We ran PET-OMat-S (machine-learned potential) on rhombohedral PrCd<sub>3</sub> (R-3m) (+2% biaxial strain in (0001), no Poisson relaxation) and found that its strain energy is 6.690 meV per atom and its half-trace of the in-plane stress tensor (compression negative) is 2.030 GPa.
When tetragonal ZrHf<sub>3</sub>O<sub>8</sub> (P-4m2) (biaxially strained by -0.75% in the (100) plane) is calculated with PET-OMat-S (machine-learned potential), the strain energy is 1.100 meV per atom and the half-trace of the in-plane stress tensor (compression negative) is -2.104 GPa.
We ran rev-vdW-DF2 on monoclinic Ge<sub>4</sub>SSe<sub>2</sub>Te (Pm) (under uniaxial strain of -2% in the [100] direction) and found that its strain energy is 0.744 meV per atom and its stress along the uniaxial loading direction (positive for tension) is -0.434 GPa.
When cristobalite-type BPO4 (I-4) (+1% uniaxial strain along [100], other dimensions held) is calculated with PBE+D3(BJ), the strain energy is 0.234 meV per atom and the stress along the uniaxial loading direction (positive for tension) is 1.477 GPa.
When orthorhombic BC<sub>2</sub>N (Pmm2) (under uniaxial strain of +1.5% in the [010] direction) is calculated with DFT-PBE, the strain energy is 3.411 meV per atom and the stress along the uniaxial loading direction (positive for tension) is 12.42 GPa.
We ran PET-MAD-S 1.6 (machine-learned potential) on monoclinic MoW<sub>3</sub>GeSi<sub>7</sub> (Cm) (biaxially strained by +1.2% in the (001) plane) and found that its strain energy is 5.420 meV per atom and its half-trace of the in-plane stress tensor (compression negative) is 5.225 GPa.
We ran PET-OMAD-S+D3(BJ) (machine-learned potential) on a two-dimensional structure of Sb<sub>2</sub>Te<sub>3</sub> (+0.5% in-plane biaxial strain) and found that its strain energy is 0.242 meV per atom and its mean in-plane stress (σ<sub>xx</sub> + σ<sub>yy</sub>)/2 (negative in compression) is 0.254 N/m.
We ran MACE-MPA-0 (machine-learned potential) on tetragonal NbHfPb<sub>2</sub>O<sub>6</sub> (P4/mmm) (+2.4% biaxial strain in (110), no Poisson relaxation) and found that its strain energy is 18.14 meV per atom and its half-trace of the in-plane stress tensor (compression negative) is 8.145 GPa.